Calculated properties

Task: estimate the OFR2 result for tetragonal CuCo$_{2}$Nb [P4/mmm].
Answer: E$_{f}$ -0.08 eV per atom

Q: What does PET-OMAD-S (machine-learned potential) give for monoclinic AlZn$_{3}$Y$_{2}$ [Cm]?
A: The E$_{f}$ is -0.46 eV per atom.

Q: What does PBEsol give for tetragonal SnZnCa$_{2}$ [P4/mmm]?
A: The E$_{f}$ is -0.48 eV per atom.

Task: estimate the LDA result for trigonal Al$_{2}$MoFe$_{3}$ [P3m1] (remark: doubtful: it includes the strain energy of another functional's geometry).
Answer: E$_{f}$ -0.10 eV per atom

Task: estimate the PET-MAD-S 1.6 (machine-learned potential) result for trigonal Ag$_{2}$BaS$_{2}$ [P-3m1].
Answer: E$_{f}$ -1.08 eV per atom

Q: What does HSE06 give for orthorhombic Cu$_{3}$Rh [Pmm2] (remark: doubtful: it includes the strain energy of another functional's geometry)?
A: The E$_{f}$ is 0.05 eV per atom.

Q: What does HSE06 give for In2AlGaTe6 [#1] (remark: doubtful: it includes the strain energy of another functional's geometry)?
A: The E$_{f}$ is -0.45 eV per atom.

Q: What does LDA give for orthorhombic PtPd$_{2}$ReO$_{6}$ [Cmmm] (remark: doubtful: it includes the strain energy of another functional's geometry)?
A: The E$_{f}$ is -0.90 eV per atom.